At the LAK on r2SCAN geometries level, an O atom (of a hydroxyl; neighbours In at 2.18 Å (which has 5 O), In at 2.21 Å (5 O); H at 0.970 Å; 0.97 Å from the defect) at interstitial H (charge -1; as a hydroxyl; nearest metals Ga at 2.3 Å, In at 2.5 Å, In at 2.5 Å, In at 2.8 Å and Ga at 3.1 Å) in non-crystalline In-Ga oxide of metal composition In:Ga = 1:2 (remark: such values missed their lab check; a learned potential made the glass; metals trap two of the electrons, and in HSE06 such forms are almost never as stable as charge +1; includes a lasting rearrangement of the glass) shows a C_Q(¹⁷O) of 7.10 MHz and a quadrupolar asymmetry of 0.82.
According to r2SCAN+rVV10, the reaction O-H* + Ga(tBu)3 → O-Ga(tBu)2* + isobutane (first ligand exchange) on hydroxylated β-Ga2O3(010), with 5.8 terminal OH and 5.8 bridging OH per nm² (1.37 nm² cell) has a transition-state Bader charge of the reacting O atom of -1.28 e, a transition-state Bader charge of the reacting H atom of 0.43 e, a transition-state Bader charge of the reacting Ga atom of 1.34 e and a transition-state Bader charge of the reacting C atom of -0.30 e.
At the DFT (r2SCAN) level, one additional C atom incorporated in an amorphous TaC matrix (one cell, lowest-energy site, 5 × Ta at 2.04, 2.11, 2.23, 2.25, 2.28 Å, zero-point energy not included) (remark: not checked against measurements; a learned potential made the glass) shows a dissolution energy at the most stable site, per atom, with diamond as reference of -0.08 eV.
According to hybrid DFT (HSE06), a Si vacancy with added 3 H near the interface of nitrided SiO2 on 4H-SiC(11-20) (interface 1, depth 2.2 Å on the 4H-SiC side) (remark: one site in one model; the defect moves or rebonds away from this site; includes a wider rearrangement of the stack; not checked against measurements) has a binding energy (positive if bound) relative to 3 separate atoms of interstitial H 6.8 Å into the 4H-SiC (Fermi level at mid-gap of 4H-SiC) of 11.42 eV.
At the vdW-DF2 level, adsorbed ZrCl4 on bare Ru(10-10) (molecular adsorption, coverage 1.09 nm⁻²) shows a shortest bond length between an Zr atom of the adsorbate and an Ru atom of the surface of 2.65 Å.
At the DFT (LDA) level, Si-substituted Pca2₁ Hf0.75Zr0.25O2, 3.12% of cation sites (fully relaxed, one Hf23Zr8SiO64 SQS, uniform shift-across (SA) switching path through Pbcm, O passing through the cation planes) (remark: the same calculation in r2SCAN+rVV10 missed its lab check; real films switch at far lower fields) shows an intrinsic coercive field for forward switching, from the steepest slope of the energy path of 20.2 MV/cm and an intrinsic switching field from the maximum slope of the energy path, backward of 20.1 MV/cm.
According to r2SCAN+rVV10, the reaction ZnEt2 → ZnEt* + Et* (dissociative adsorption) on bare Cu2O(111) (1.24 nm² surface cell) (remark: this method missed its lab check on barriers; the reference surface relaxed to a lower form) has an activation energy Ea measured from the adsorbed state of 0.49 eV, a relative energy of the TS (separated reactants = 0) of -1.42 eV and an activation energy of the backward reaction of 0.15 eV.
According to RPBE//rev-vdW-DF2, CH3OH on Me-amd-precovered Rh(111) (2.5 Me-amd/nm²) (1.57 nm² cell, Me-amd: N,N'-dimethylacetamidinate) (remark: the same calculation in rev-vdW-DF2 missed its lab check on clean surfaces; the clean surface's cell may differ in width; it binds differently on the clean surface) has an adsorption energy penalty vs. the clean surface (positive = weaker binding) of -0.01 eV.
According to DFT (r2SCAN), a Zn atom (bonded to 4 O; 3.53 Å from the defect) at an O vacancy holding one H (charge -1; as H on metal; the missing O was bonded to 4 Zn; nearest metals Zn at 1.9 Å, Zn at 2.0 Å, Zn at 2.1 Å, Zn at 2.2 Å and Zn at 3.4 Å) in non-crystalline Ga-Zn oxide of metal composition Ga:Zn = 1:5 (remark: not checked against measurements; a learned potential made the glass; it may ionize in a larger cell; metals trap two of the electrons, and in HSE06 such forms are almost never as stable as charge +1; without the cell's charged background, about 0.2 eV higher per unit of positive charge; with the core hole its sign may differ) has an initial-state contribution to the Zn 1s binding energy shift from the average over Zn atoms in the defect-free film of -0.25 eV and a ΔEB(Zn 1s, initial state) with respect to the same site in the defect-free cell of -0.04 eV.
At the DFT-PBEsol level, a 3-atom Au cluster on bare RuO2(110) (lowest heaped or upright form) (remark: the slab's magnetism may be an artefact) shows a minimum intra-cluster Au-Au bond length of 2.56 Å, a d_min to surface O of 2.03 Å, a Σq_Bader over the cluster atoms of 0.46 e, a Hirshfeld-partitioned net spin moment on the supported cluster of 0.0 μB and a binding energy of the cluster to the surface, relative to the free cluster in the same frozen geometry (positive if bound) of 4.16 eV.
At the HSE06 ΔSCF on r2SCAN+rVV10 geometries level, a surface Ga atom (bonded to 3 N, and to N of the adsorbate; level with the adsorbate-free surface's top heavy atom; Ga-N 1.92 to 1.96 Å, Ga-adsorbate N 1.96 Å) beside intact adsorbed Ti(NMe2)4 on GaN(10-10) (clean surface) (at a coverage of 1.01/nm²) (remark: its lab check passed, but had no case like this; partly dissociated, with a bond stretched by over 18%) shows a Ga 2p3/2 binding energy shift relative to the substrate peak of 0.44 eV.
According to PBEsol ΔSCF on r2SCAN+rVV10 geometries, a Zr atom (bonded to 4 Cl, and to N of the surface) of intact adsorbed ZrCl4 on a-Si3N4 terminated by F (4.3 nm⁻²) and NH (4.3 nm⁻²) (at a coverage of 0.86/nm²) (remark: not checked against measurements; one small patch, and a learned potential made the glass; the surface is metastable, as it has a lower form; less sure for a transition metal in a compound) has a Zr 3d5/2 core-level shift with respect to Zr bound to 4 Cl atoms in gaseous ZrCl4 of -1.94 eV.
At the ωB97M-V/SMD//B3LYP-D4 level, SiF3–OSi(OH)3 + H2O (aqueous Si–O cleavage, SiO2 cluster model) (no extra explicit waters, [etchant] = 1 mol/L, by an associative mechanism) (remark: this method missed its lab check) shows an effective activation Gibbs energy at 25 °C (maximum rise above the lowest preceding minimum, reactants included) of 115.4 kJ mol⁻¹ and a log10 of the Eyring rate constant per bond (s⁻¹) in pure water at 25 °C of -7.4.
At the HISS level, interstitial H in loosely packed, low-density amorphous InGaZnO4 (4.75 g/cm³) (model 7 (168 atoms/cell), Fermi level at EC, reservoir ½H2) (remark: a learned potential made the glass; not checked against measurements) shows a defect formation energy at the lowest-energy site (q = -1, only the hydride counted for q = -1) of -0.17 eV.
At the CCSD(T)//ωB97X-D3(BJ) level, gaseous MoCl5(OH) (name: pentachloro(hydroxo)molybdenum) (remark: not checked against measurements) shows a vertical ionization energy of 10.74 eV and an adiabatic electron affinity (AEA) of 4.62 eV.
According to r2SCAN+rVV10, the reaction Si-CH3 + CH3OH → Si-OCH3 + CH4 of one molecule with one Si-CH3 bond in p-OSG (SiCOH) with 2 CH3 per 3 Si (cell composition Si27C18O45H54) (single typical site: bond length 1.84 Å, Si under attack with 3 O and 1 C neighbors, departing C with 3 H and 1 Si neighbors and angles to the bond of 111°, 111° and 111°) (remark: this method missed its lab check on reaction energies; the glass is a bond-switching model) has a ΔrG at 25 °C and gas partial pressures of 1 bar each, with the by-product released as a gas of -1.12 eV, a ΔrG at 400 °C and gas partial pressures of 1 bar each, with the by-product released as a gas of -1.00 eV and a ΔrG at 900 °C and gas partial pressures of 1 bar each, with the by-product released as a gas of -0.83 eV.